Simulation summary

According to DFT (r2SCAN), TiFe$_{4}$Ir in F-43m (uniaxial strain ∥ [001]: -2.4%) (remark: doubtful) has a density of states within about 0.2 eV of the Fermi level of 0.837 states/eV per atom, a spin polarisation near the Fermi level of -58.51 %, a largest spin moment on one atom of 2.698 μB, an orbital moment of the most magnetic element of 0.082 μB, an energy relative to the unstrained cell of 4.478 meV/atom and a uniaxial stress, positive in tension of -4.794 GPa.
According to SCAN+rVV10, Ta3Nb2CrC6 in P3m1 has a density of states within about 0.4 eV of the Fermi level of 0.298 states/eV per atom, a spin polarisation near the Fermi level of -4.76 % and a largest spin moment on one atom of 2.457 μB.
At the DFT (r2SCAN) level, SnZrO$_{3}$ in Amm2 (ε$_{biax}$ = +1% in the (010) plane, all other strains zero) shows a calculated smallest direct gap of 2.864 eV.
At the PET-OMat-S (machine-learned potential) level, Hf$_{3}$VN in Pm-3m shows a formation energy of -0.64 eV per atom.